First-principles data

1. ZnInGaSe2S2 (P1): DFT (r2SCAN) (remark: signs depend on the cell's orientation) d31 coefficient -1.8 pC/N, d32 coefficient 1.8 pC/N, d33 coefficient 0.0 pC/N, d34 coefficient 0.5 pC/N, d35 coefficient -1.1 pC/N, d36 coefficient 6.8 pC/N
2. Cu2HgSiSe2S2 (Fmm2): DFT (r2SCAN) (remark: signs depend on the cell's orientation) d15 coefficient -19.1 pC/N, d24 coefficient 11.8 pC/N, d31 coefficient 1.9 pC/N, d32 coefficient 1.8 pC/N, d33 coefficient -0.8 pC/N
3. Sr2MoO5 (P1): DFT (r2SCAN) (remark: signs depend on the cell's orientation) d11 coefficient -6.1 pC/N, d12 coefficient 2.8 pC/N, d13 coefficient 1.1 pC/N, d14 coefficient 0.3 pC/N, d15 coefficient 0.1 pC/N, d16 coefficient 0.1 pC/N
4. barium zinc fluoride (Cmc21): DFT (r2SCAN) (remark: signs depend on the cell's orientation) d15 coefficient 1.4 pC/N, d24 coefficient 23.7 pC/N, d31 coefficient 6.6 pC/N, d32 coefficient -1.6 pC/N, d33 coefficient -12.5 pC/N